Mn12Si5 [R32] / PET-OMat-S (machine-learned potential) / lowest ω$_{opt}$(Γ) (< 0 if imaginary): 60.05 cm⁻¹
CrMnIrNi [Pmmm, #47] / DFT (PBEsol) (remark: not the ground state; doubtful) / lowest ω$_{opt}$(Γ) (< 0 if imaginary): -37.09 cm⁻¹
MgZnIn$_2$ [R$\bar{3}$m, #166] / PET-MAD-S 1.6 (machine-learned potential) / lowest ω$_{opt}$(Γ) (< 0 if imaginary): 47.49 cm⁻¹
Au$_3$Cd$_4$ [I4/mmm, #139] / PET-OMat-S (machine-learned potential) / lowest ω$_{opt}$(Γ) (< 0 if imaginary): 29.33 cm⁻¹
ZrTiPt2Si2 [R3m] / DFT (PBEsol) / lowest ω$_{opt}$(Γ) (< 0 if imaginary): 87.63 cm⁻¹
C6H14O5 [C2] / r2SCAN+D3(BJ) / lowest ω$_{opt}$(Γ) (< 0 if imaginary): 77.32 cm⁻¹
Ga4Te2SeS [R3m] / HSE06+D3(BJ) / lowest ω$_{opt}$(Γ) (< 0 if imaginary): 24.46 cm⁻¹
Ti2Nb3Ru5 [P4/mmm] / PET-MAD-S 1.6 (machine-learned potential) / lowest ω$_{opt}$(Γ) (< 0 if imaginary): 54.36 cm⁻¹